{"compound": "hexagonal LaPt₄Zn₆", "space_group": "No. 187", "system": "neutral vacant Pt site (10-fold site), 33-atom cell, from the pure elements", "method": "DFT-r2SCAN", "formation energy [eV]": 2.13}
{"compound": "tetragonal YScRuAg", "space_group": "No. 99", "system": "neutral Y interstitial, 32-atom cell, from the pure elements", "method": "DFT-HSE06", "remark": "doubtful: it includes the strain energy of another functional's geometry", "formation energy [eV]": 5.17}
{"compound": "tetragonal Sr₂Pt₄AlGe₃", "space_group": "No. 115", "system": "neutral vacant Pt site (site 1 of 3), 30-atom cell, from the pure elements", "method": "DFT-HSE06", "remark": "doubtful: it includes the strain energy of another functional's geometry", "formation energy [eV]": 1.47}
{"compound": "tetragonal Ca₄MgAg₃", "space_group": "No. 123", "system": "neutral Ag on the Mg site, 32-atom cell, from the pure elements", "method": "DFT-PBEsol", "formation energy [eV]": -0.64}
{"compound": "rhombohedral Al₆As₅Sb", "space_group": "No. 146", "system": "neutral Sb on the As site (site 3 of 3), 48-atom cell, from the pure elements", "method": "DFT-r2SCAN", "formation energy [eV]": 0.96}
{"compound": "tetragonal AgAl₂Te₄", "space_group": "No. 111", "system": "neutral N interstitial defect, 28-atom cell, from the pure elements", "method": "optB88-vdW", "remark": "doubtful: it includes the strain energy of another functional's geometry", "formation energy [eV]": 0.56}
{"compound": "triclinic Ag₇Al", "space_group": "No. 2", "system": "neutral B interstitial defect, 24-atom cell, Ag-rich", "method": "DFT-PBEsol", "formation energy [eV]": 2.07}
{"compound": "Co4AgSe8", "space_group": "I-4m2", "system": "neutral Se interstitial, 26-atom cell, from the pure elements", "method": "DFT (LDA)", "remark": "doubtful: it includes the strain energy of another functional's geometry", "formation energy [eV]": 0.15}
{"compound": "orthorhombic Cd₂Hg₂STe₃", "space_group": "No. 25", "system": "neutral vacant Cd site (next to 2 S and 2 Te), 32-atom cell, from the pure elements", "method": "PET-OMat-S+D3(BJ) (machine-learned potential)", "formation energy [eV]": 2.17}
{"compound": "Ti2MoC2Si", "space_group": "P-6m2", "system": "neutral Ti-on-Si antisite (next to 6 Mo), 48-atom cell, from the pure elements", "method": "DFT-r2SCAN", "formation energy [eV]": 0.05}
{"compound": "tetragonal La₂AuGe", "space_group": "No. 123", "system": "neutral vacant Ge site, 32-atom cell, from the pure elements", "method": "BLYP", "remark": "doubtful: it includes the strain energy of another functional's geometry", "formation energy [eV]": 0.54}
{"compound": "hexagonal Mn₁₀Ge₃Si₃", "space_group": "No. 189", "system": "neutral vacant Mn site (next to 3 Ge, 2 Mn and 3 Si), 32-atom cell, from the pure elements", "method": "DFT-r2SCAN", "formation energy [eV]": 1.19}
{"compound": "Mn3AuN", "space_group": "Pm-3m", "system": "neutral B interstitial, 35-atom cell, from the pure elements", "method": "MACE-MPA-0 (machine-learned potential)", "remark": "not the ground state", "formation energy [eV]": 1.07}
{"compound": "orthorhombic Zn₄SSeTe₂", "space_group": "No. 25", "system": "neutral Te on the Zn site (next to 2 Se and 2 Te), 32-atom cell, from the pure elements", "method": "DFT-r2SCAN", "formation energy [eV]": 3.60}
{"compound": "Sn8Ge2S9Se", "space_group": "P1", "system": "neutral Se-on-S antisite (site 2 of 9), 40-atom cell, from the pure elements", "method": "MS-B86bl", "remark": "doubtful: it includes the strain energy of another functional's geometry", "formation energy [eV]": 0.02}
{"compound": "rhombohedral HgZn₄S₂Te₃", "space_group": "No. 160", "system": "neutral vacant S site (site 2 of 2), 40-atom cell, from the pure elements", "method": "DFT-PBEsol", "formation energy [eV]": 3.54}
{"compound": "orthorhombic Sc₅PtPd₂", "space_group": "No. 69", "system": "neutral vacant Pd site, 32-atom cell, from the pure elements", "method": "r2SCAN+D3(BJ)", "formation energy [eV]": 2.04}
{"compound": "trigonal ZrTi₂Sn₂S₁₀", "space_group": "No. 156", "system": "neutral O interstitial defect, 45-atom cell, from the pure elements", "method": "r2SCAN+D3(BJ)", "formation energy [eV]": -0.95}
{"compound": "monoclinic Sr₉CaSi₆", "space_group": "No. 12", "system": "neutral vacant Sr site (site 2 of 3), 32-atom cell, from the pure elements", "method": "DFT-r2SCAN", "remark": "doubtful: it includes the strain energy of another functional's geometry", "formation energy [eV]": 2.14}
{"compound": "Ti5Te8", "space_group": "C2/m", "system": "neutral C interstitial, 26-atom cell, Te-rich", "method": "DFT-HSE06", "remark": "doubtful: it includes the strain energy of another functional's geometry", "formation energy [eV]": 1.61}
{"compound": "Y6PSe3S2", "space_group": "C2/m", "system": "neutral N interstitial, 36-atom cell, from the pure elements", "method": "DFT-HSE06", "remark": "doubtful: it includes the strain energy of another functional's geometry", "formation energy [eV]": -0.22}
{"compound": "monoclinic KLaSiSe₄", "space_group": "No. 4", "system": "neutral vacant K site, 28-atom cell, from the pure elements", "method": "r2SCAN+D4", "formation energy [eV]": 4.00}
{"compound": "HfZrMnFe", "space_group": "F-43m", "system": "neutral Fe-on-Mn antisite, 32-atom cell, from the pure elements", "method": "DFT-PBEsol", "formation energy [eV]": -0.44}
{"compound": "monoclinic Ge₅Si₉C₂", "space_group": "No. 6", "system": "neutral vacant C site (next to 4 Si), 32-atom cell, from the pure elements", "method": "rev-vdW-DF2", "remark": "doubtful: it includes the strain energy of another functional's geometry", "formation energy [eV]": 0.79}
{"compound": "Cs2NaVO4", "space_group": "P21/m", "system": "neutral Cs vacancy (7-fold site), 32-atom cell, from the pure elements", "method": "r2SCAN+D3(BJ)-ATM", "remark": "doubtful: it includes the strain energy of another functional's geometry", "formation energy [eV]": 4.97}
{"compound": "hexagonal Mg₃AlB₈", "space_group": "No. 191", "system": "neutral B on the Al site, 48-atom cell, from the pure elements", "method": "DFT-PBEsol", "formation energy [eV]": 3.06}
{"compound": "hexagonal BaPt₄Al₆", "space_group": "No. 187", "system": "neutral Al on the Pt site (9-fold site), 33-atom cell, from the pure elements", "method": "DFT-r2SCAN", "formation energy [eV]": 3.10}
{"compound": "rhombohedral Ge₆C", "space_group": "No. 160", "system": "neutral vacant C site (site 1 of 2), 42-atom cell, C-rich", "method": "DFT-PBEsol", "formation energy [eV]": -2.29}
{"compound": "rhombohedral Na₂PbMnBr₆", "space_group": "No. 146", "system": "neutral vacant Br site (site 2 of 2), 30-atom cell, from the pure elements", "method": "DFT-PBEsol", "formation energy [eV]": 2.98}
{"compound": "tetragonal Ba₈Bi₅Se", "space_group": "No. 82", "system": "neutral vacant Ba site (9-fold site), 28-atom cell, from the pure elements", "method": "DFT-HSE06", "remark": "doubtful: it includes the strain energy of another functional's geometry", "formation energy [eV]": 3.62}
{"compound": "tetragonal Ta₅AlSi₂", "space_group": "No. 140", "system": "neutral Ta on the Al site, 32-atom cell, from the pure elements", "method": "DFT-PBEsol", "formation energy [eV]": 2.59}
{"compound": "Ba2ScSnO6", "space_group": "Fm-3m", "system": "neutral Sn interstitial, 30-atom cell, from the pure elements", "method": "PET-MAD-S 1.6 (machine-learned potential)", "formation energy [eV]": 0.19}